{"formula": "C15 CaAl₂", "sg": "Fd3̄m", "xc": "DFT (r2SCAN)", "electronic DOS in a window of about ±0.4 eV centered on the Fermi energy [states/eV per atom]": 0.446}
{"formula": "KAuC2N2", "sg": "R-3", "case": "Ba substituting for K (site 1 of 2), 1 in 6", "xc": "DFT (PBEsol)", "remark": "doubtful: the moment doesn't fit the electron count, so bands are partly filled on this k-mesh", "cell spin magnetic moment [μ_B]": 0.548, "highest spin magnetic moment among all atomic sites [μ_B]": 0.033}
{"formula": "InN", "sg": "F-43m", "case": "(110) surface, 14.1 Å film", "xc": "DFT (PBEsol)", "ionization potential [eV]": 5.22}
{"formula": "Cu2NI", "sg": "C2", "case": "(100) surface, 4.7 Å film", "xc": "DFT (PBEsol)", "ionization potential [eV]": 5.38}
{"formula": "alpha-cadmium sulfate", "case": "(100) facet, d_slab = 13.2 Å", "xc": "hybrid DFT (HSE06)", "ionization potential [eV]": 8.91}
{"formula": "hexagonal antiperovskite Ba₃NSb", "xc": "PET-OMat-S (machine-learned potential)", "atomic volume [Å3/atom]": 34.6}
{"formula": "2H-WTe2", "sg": "P63/mmc", "case": "S substituting for Te, 1 in 16", "xc": "rev-vdW-DF2", "unit-cell edge length a [Å]": 3.511, "unit-cell edge length c [Å]": 14.10, "doped-site bond distance d_avg, averaged over the 3 nearest neighbours [Å]": 2.431, "volumetric strain based on volume per atom [%]": -1.509}
{"formula": "TiW₂SSe₅", "case": "ultrathin sheet", "xc": "PET-OMAD-S (machine-learned potential)", "enthalpy of formation [eV atom⁻¹]": -0.76}